formula; system; method; remark; result
initially bare Ge(100), with buckled dimers (p(2×2)), after adsorbing 12.5 F per nm²; 1.28 nm² cell; r2SCAN+rVV10; a rebuilt layer, which a real surface needn't reach; "Q_Bader (mean, before modification) of surface Ge that ends up bonded to 3 added F 0.07 e; mean QTAIM (Bader) atomic charge of surface Ge in the modified surface, 3 added F attached 1.40 e; average backbond length to Ge before the modification for surface Ge bound to 3 of the added F (intact backbonds only) 2.484 angstrom; mean interatomic distance along intact Ge–Ge back bonds in the modified surface, for surface Ge binding 3 added F 2.406 angstrom"
initially bare amorphous HfO2, after replacing 0.8 O per nm² by S; 1.20 nm² cell; r2SCAN+rVV10; one patch of a glass that a learned potential made; "Q_Bader (mean, before modification) of surface Hf that ends up bonded to 1 added S 2.66 e; mean QTAIM (Bader) atomic charge of surface Hf in the modified surface, 1 added S attached 2.60 e; mean Hf–O back-bond length before modification, for back bonds that stay intact, surface Hf bonded to 1 of the added S 2.123 angstrom; mean bond distance from surface Hf carrying 1 added S to its back-bonded O neighbours, intact bonds, after modification 2.141 angstrom"
HCl-dosed m-ZrO2(-111), initially clean, at an uptake of 3.0 HCl nm⁻²; 1.33 nm² cell; r2SCAN+rVV10; -; "Q_Bader (mean, before modification) of surface Zr that ends up bonded to 1 added Cl 2.65 e; mean QTAIM (Bader) atomic charge of surface Zr in the modified surface, 1 added Cl attached 2.66 e; mean Zr–O back-bond length before modification, for back bonds that stay intact, surface Zr bonded to 1 of the added Cl 2.133 angstrom; mean bond distance from surface Zr carrying 1 added Cl to its back-bonded O neighbours, intact bonds, after modification 2.157 angstrom"
initially bare amorphous InGaZnO4, after adsorbing 3.4 HBr per nm²; 1.16 nm² cell; r2SCAN+rVV10; "a rebuilt layer, which a real surface needn't reach; one patch of a glass that a learned potential made"; "Q_Bader (mean, before modification) of surface O that ends up bonded to 1 added H -1.24 e; mean QTAIM (Bader) atomic charge of surface O in the modified surface, 1 added H attached -1.26 e; mean length of the intact back bonds to Ga, In, Zn before the modification (surface O bonded to 1 H of the added atoms) 1.891 Å; mean length of the intact back bonds to Ga, In, Zn after the modification (surface O bonded to 1 H of the added atoms) 1.993 Å"
Cl adsorbed on clean Mo(110), coverage 14.3 nm⁻²; 0.84 nm² cell; r2SCAN+rVV10; a rebuilt layer, which a real surface needn't reach; "Q_Bader (mean, before modification) of surface Mo that ends up bonded to 2 added Cl -0.07 e; mean QTAIM (Bader) atomic charge of surface Mo in the modified surface, 2 added Cl attached 0.37 e; average backbond length to Mo before the modification for surface Mo bound to 2 of the added Cl (intact backbonds only) 2.694 angstrom; mean interatomic distance along intact Mo–Mo back bonds in the modified surface, for surface Mo binding 2 added Cl 2.727 angstrom"
initially clean GaAs(110) with 4.4 adsorbed HF molecules per nm²; 1.35 nm² cell; r2SCAN+rVV10; -; "Q_Bader (mean, before modification) of surface Ga that ends up bonded to 1 added F 0.68 e; mean QTAIM (Bader) atomic charge of surface Ga in the modified surface, 1 added F attached 1.18 e; mean Ga–As back-bond length before modification, for back bonds that stay intact, surface Ga bonded to 1 of the added F 2.416 angstrom; mean bond distance from surface Ga carrying 1 added F to its back-bonded As neighbours, intact bonds, after modification 2.439 angstrom"
rearranged form of fluorinated rutile TiO2(110), with terminal F and bridging F, after replacing 5.2 O per nm² by 2 F each; 1.15 nm² cell; r2SCAN+rVV10; "a rebuilt layer, which a real surface needn't reach; sensitive to the slab's thickness"; "Q_Bader (mean, before modification) of surface Ti that ends up bonded to 1 added F 2.38 e; mean QTAIM (Bader) atomic charge of surface Ti in the modified surface, 1 added F attached 2.42 e; mean bond length before surface modification of the Ti–F and Ti–O backbonds that stay unbroken (surface Ti that binds 1 of the added F atoms) 1.963 angstrom; modified-surface average length of uncleaved back bonds to fluorine and oxygen, for surface titanium bound to 1 of the introduced fluorine atoms 1.932 angstrom"
initially clean AlN(10-10) after adsorption of 2.2 H atoms per nm²; 0.93 nm² cell; r2SCAN+rVV10; -; "Q_Bader (mean, before modification) of surface Al that ends up bonded to 1 added H 2.43 e; mean QTAIM (Bader) atomic charge of surface Al in the modified surface, 1 added H attached 2.45 e; mean Al–N back-bond length before modification, for back bonds that stay intact, surface Al bonded to 1 of the added H 1.810 angstrom; mean bond distance from surface Al carrying 1 added H to its back-bonded N neighbours, intact bonds, after modification 1.908 angstrom"